First-principles data

When dissociative attachment (e + Cu(OAc) → OAc⁻ + Cu, gas phase) is calculated with B2GP-PLYP-D3(BJ)//ωB97X-D3(BJ) (remark: not checked against measurements), the reaction threshold energy from thermochemistry at 0 K is 0.25 eV. We ran r²SCAN+rVV10 on the etch step (*O)3SiF + PF5(g) → (*O)2SiF2 + *OPF4 (PF5 breaking the Si-O back bond) on α-cristobalite SiO2(101) surface with 4.9 single silanols/nm² (1.63 nm² slab model) (remark: charges from the smooth valence density) and found that its transition-state Bader charge q of the reacting silicon atom is 3.26 e, its transition-state Bader charge q of the reacting oxygen atom is -1.57 e, its transition-state Bader charge q of the reacting phosphorus atom is 3.85 e and its transition-state Bader charge q of the reacting fluorine atom is -0.82 e. When one oxygen atom captured by a single vacancy in Zr in P63/mmc (O coordination: 5 Zr, incl. E_f(vacancy), O source: O2 gas) is calculated with PBEsol on rescaled r²SCAN geometries (remark: not checked against measurements; a site further from the vacancy may bind it more), the solution energy without ZPE correction is -3.56 eV and the solution energy including r2SCAN zero-point energy is -3.54 eV. When Ag at the Σ3 symmetric tilt boundary with (112) boundary plane and [1-10] tilt axis in fcc Cu (replacing Cu at the most compressed boundary site, coverage of one solute atom per 0.63 nm²) is calculated with DFT-r2SCAN (remark: this method missed its lab check), the segregation energy relative to a substitutional site in bulk Cu (negative = favorable segregation) is 0.22 eV. When Fe on Zr's site in monoclinic ZrO2 in P21/c (charge +2, spin 3, about C1 symmetry, nucleus: O with 1 Fe at 1.85 Å and 2 Zr at 2.11 Å, 1.85 Å from the atom with the most spin) is calculated with r²SCAN on HSE06 geometries, the ¹⁷O quadrupole coupling constant is -4.33 MHz and the site spin magnetisation (Voronoi-cell integration) is 0.054 electrons. We ran r²SCAN+rVV10 on Ru(0001) under 1.5% of biaxial compression and found that its d-band center εd (top-layer Ru, vs. EF) is -1.63 eV. We ran PBEsol on HSE06 geometries on an O vacancy with added F (charge +1; 0.9 Å into the amorphous Al2O3 from the interface; nearest its centre are F at 0.0 Å, Al at 1.8 Å and Al at 1.8 Å) in a stack of β-phase Ga2O3(-201) with an amorphous Al2O3 overlayer (remark: atoms' shifts narrowly missed their lab check; one small model of the interface; the glass has partly ordered) and found that its initial-state contribution to the defect-induced O 1s binding-energy shift of an atom 3.3 Å from the defect's center is 0.52 eV. When In-substitutional Cu in freestanding ML InSe is calculated with r²SCAN+rVV10, the q at EF = E_VBM + Eg/2 is 0.00 e. We ran r²SCAN+rVV10 on bis(tert-butylimido)bis(dimethylamido)molybdenum adsorbed on a full inhibitor layer of trimethoxy(propyl)silane (bound by Si(nPr)(OMe)3 → SiC5H13O2* + CH2O* + ½ H2; 2.0 per nm²) on clean W(110) (slab cell with a surface area of 1.48 nm²) (remark: not checked against measurements) and found that its E_ads of the molecule (negative = bound) is -0.90 eV. When a Pca2_1 HfO2 (101) slab in vacuum (8 cation layers) (unpassivated film, in-plane lattice biaxially strained by -1.5%, c is the polar axis, surface names follow its pre-relaxation polarization) is calculated with r²SCAN+rVV10 (remark: not checked against measurements; the film left that phase as it relaxed, and what it became depends on the search), the layer-averaged bond length for cation layer 7 (layer 1 at the positive polar face) is 2.093 Å and the layer-averaged bond length for cation layer 8 (layer 1 at the positive polar face) is 2.058 Å. We ran r²SCAN with semicore states on an O atom (bonded to 1 In, 1 Ga and 1 Zn at 1.83 to 2.17 Å) in amorphous phase of In-Ga-Zn-O with 2:1:1 cation stoichiometry (non-defective cell, melt-quench realization 7) (remark: such values missed their lab check; a learned potential made the glass) and found that its oxygen-17 quadrupolar coupling C_Q is 5.05 MHz. We ran r²SCAN on r²SCAN+rVV10 geometries on the reaction Hf-O + H2O → Hf-OH + H-O of one molecule with one Hf-O bond in a-HfAl2O5 (lowest value found among bonds of this type) (remark: the same calculation in r2SCAN+rVV10 missed its lab check on reaction energies; a learned potential made the glass; the search is unsure in glasses with a metal; the attacked bond doesn't fully break) and found that its reaction energy relative to the gas-phase molecule and the pristine glass (negative = exothermic) is -1.20 eV. We ran rev-vdW-DF2//r²SCAN+rVV10 on the ligand transfer O* + SF4 → O-SF3* + F*, which hands F to a top Cu atom (originally bonded to 1 O) on clean (111) surface of Cu2O (A = 1.24 nm² per surface cell) (remark: not checked against measurements; a barrierless path may exist; much of the barrier may be the way back from a partly reacted state) and found that its activation energy from the adsorbed state is 0.67 eV and its ETS − E_separated reactants is -0.18 eV. We ran DFT-r2SCAN on interstitial O in 4H-CSi (in the energetically most favorable arrangement on its migration route) (remark: a rival form or path lies close; not checked against measurements) and found that its relaxation volume of the defect with charge 0 is 10.0 Å³. When an O atom (bonded to 4 In at 2.06 to 2.18 Å) in amorphous phase of In-Ga-Zn-O with 3:2:1 cation stoichiometry (non-defective cell, melt-quench realization 1) is calculated with r²SCAN with semicore states (remark: such values missed their lab check; a learned potential made the glass), the oxygen-17 quadrupolar coupling C_Q is -2.09 MHz. We ran RPBE at r²SCAN's lattice on antisite N on the Si sublattice in beta-N4Si3 (C1 geometry, q = 0) (remark: further local modes may be missing) and found that its mean N–N distance (defect N to 3 neighbours) is 1.452 Å. We ran r²SCAN+rVV10 on non-polar orthorhombic (Pbcn) HfO2 with Zr on 75% of the cation sites, with the dopants filling adjacent cation planes in turn, normal to the polar phase's c axis (unstrained Zr24Hf8O64 supercell) and found that its effective CN of Zr is 5.8, its mean bond length of zirconium atoms is 2.096 Å, its effective CN of Hf is 5.8, its mean bond length of hafnium atoms is 2.082 Å, its effective CN of O is 2.9 and its mean bond length of oxygen atoms is 2.092 Å. We ran CCSD(T) with measured sublimation enthalpies and rev-vdW-DF2's formation energy of the solid on the reaction 2 Ni(acac)2(g) + SiCl4(g) + 16 H2(g) → Ni2Si(s) + 10 C2H4(g) + 4 HCl(g) + 8 H2O(g) (acac: acetylacetonate) and found that its ΔH_rxn(298 K) is 1.86 eV. When Cl on C's site in C in Fd-3m (charge +1, no free-carrier scattering, 1e20 defects/cm³) is calculated with HSE06 (partly with r²SCAN force constants) + T-matrix and Boltzmann transport (remark: the same calculation in r2SCAN missed its lab check on dopants that give free carriers; from a small supercell, whose images affect the defect strongly), the κL at 200 K is 971 W/m-K, the κL at 400 K is 435 W/m-K and the κL at 600 K is 380 W/m-K. We ran scalar-relativistic LDA on an isolated pair of neutral Si and Pt atoms (lowest electronic state found, relative to the separate atoms) (remark: not checked against measurements; lacks spin-orbit coupling, which matters here) and found that its pair potential V(r) at r = 1.5 Å is 3.858 eV, its pair potential V(r) at r = 1.6 Å is -0.936 eV, its pair potential V(r) at r = 1.8 Å is -5.639 eV and its pair potential V(r) at r = 2 Å is -6.918 eV. We ran transition-state theory on rev-vdW-DF2//r²SCAN+rVV10 on the reaction BuSH → C4H9S* + H* (by C-H scission; BuSH = butanethiol) on clean Ir(111) (cell footprint 1.02 nm², gas pressure set to 10 Pa) (remark: this method missed its lab check on sticking probabilities; with estimated vibrations) and found that its base-10 logarithm of the unimolecular rate constant from the adsorbed state in s⁻¹ at 250 °C is 6.7. We ran r²SCAN+rVV10 on La,Sc-codoped polar orthorhombic (Pca2_1) Hf0.5Zr0.5O2 with La on 3.12% and Sc on 3.12% of the cation sites and compensating vacancies on 1.56% of the O sites (fully relaxed at zero stress, one Hf15Zr15LaScO63 special quasirandom structure, uniform switching path that exchanges the polar and spacer layers) (remark: not checked against measurements) and found that its relative energy of the reversed state (initial state = 0, dopants not redistributed) is 16.1 meV per formula unit and its Ps = ΔP/2 along the c axis is 48.4 μC/cm². We ran LC-ωPBE-D3(BJ)/SMD//B3LYP-D4 on HCl-mediated Si–N bond cleavage in the SiF3-N(SiH3)2 cluster model of SiN_x in water (reactants plus 3 explicit H2O, preformed etchant complex conc. 1 M, associative mechanism, alt. to lowest path found) (remark: this method missed its lab check; ωB97M-V's Si-N barriers are far below those from measured etch rates) and found that its ΔG‡(25 °C, largest rise from reactants or any earlier minimum) is 48.9 kJ mol⁻¹. We ran r²SCAN+rVV10 on the reaction OH* + EtSH → SEt* + H2O (surface group's replacement) on OH-terminated β-Ga2O3(010) with 5.8 terminal OH/nm² plus 5.8 bridging OH/nm² (lateral cell area of 1.37 nm²) and found that its transition-state Bader charge of the reacting Ga atom is 1.95 e, its transition-state Bader charge of the reacting O atom is -1.23 e, its transition-state Bader charge of the reacting S atom is -0.43 e and its transition-state Bader charge of the reacting H atom is 0.41 e. We ran r²SCAN + a Boltzmann size-effect model on Co2Si2Zr in I4/mmm (J ∥ [100] on (001), single crystal, Fuchs-Sondheimer-type diffuse surfaces with p = 0) (remark: not checked against measurements; its bulk resistivity comes from a calculation that missed its lab check) and found that its thin-film resistivity at 295 K and 5 nm thickness is 35.6 micro-ohm cm, its thin-film resistivity at 295 K and 10 nm thickness is 27.4 micro-ohm cm and its thin-film resistivity at 295 K and 20 nm thickness is 22.4 micro-ohm cm. We ran r²SCAN+rVV10 with HSE06 band edges on interstitial Ru in alpha-GeTe in R3m (remark: a lower state may be missing; a charge may not be stable; such peaks were too low in GaN; this method missed its lab check on levels) and found that its luminescence band maximum for radiative capture of a hole by the defect with charge -1 is 0.25 eV. When polar orthorhombic (Pca21) ZrO2 with Er on 6.25% of the cation sites and compensating vacancies on 1.56% of the O sites ((111) film at -2% biaxial strain, one quasi-random Zr30Er2O63 cell, single domain, axis 1 the long one and 3 along the polarization as counted from fluorite) is calculated with DFT-PBEsol (remark: not checked against measurements), the d33,f along the film normal is -3.57 pm/V. We ran RPBE on a V monomer on Co(0001) (remark: functionals disagree on its spin) and found that its shortest interatomic distance to Co at the top of the lowest hopping barrier is 2.22 Å, its transition-state height above the clean surface's topmost atom, for the lowest-barrier hop is 1.75 Å, its Bader charge at the saddle point for the most favorable hop is 0.65 e and its magnitude of the Hirshfeld atomic spin population N↑ − N↓ of the adatom at the easiest hop's saddle point is 2.35 μ_B. When In–N bond cleavage in In(OH)2(H2O)-NHIn(OH)2(H2O) (a cluster model of InN) by HCl in aqueous solution (with 3 extra waters treated explicitly, 1 mol L⁻¹ preassembled etchant, metal first coordinates the incoming group) is calculated with ωB97M-V/SMD//B3LYP-D4 (remark: this method missed its lab check; the metal has fewer neighbors than in many solids, so may react far more easily than its film; the metal may hold too few waters; ωB97M-V's barriers on metals are below measured ones; forms with a further bridge, which can be much lower, were left out), the ΔG‡(25 °C, largest rise from reactants or any earlier minimum) is 59.4 kJ mol⁻¹ and the decadic logarithm of the Eyring–Polanyi rate per bond in s⁻¹ at 25 °C with the pre-formed etchant complex at 1 mol dm⁻³ is 2.4. We ran DFT-r2SCAN on Si at the Σ3 (112)[1-10] symmetric tilt grain boundary in fcc Rh (one solute atom per 0.71 nm²) (remark: not checked against measurements) and found that its energy change on moving the solute from a substitutional site in bulk Rh to the free-surface site where cleavage leaves it is -0.75 eV. When interstitial K in α-MoO3 is calculated with DFT-HSE06 (remark: a lower state may be missing; the host's gap is unsure; this method missed its lab check), the (+1/0) thermodynamic transition level above the valence band edge is 3.21 eV and the (+1/0) thermodynamic transition level below the conduction band edge is 0.25 eV. We ran CCSD(T)//ωB97X-D3(BJ) on the gas-phase dissociative electron attachment e⁻ + InH2(OSiMe3) → InH(OSiMe3)⁻ + H (remark: not checked against measurements) and found that its reaction threshold energy from thermochemistry at 0 K is 0.83 eV.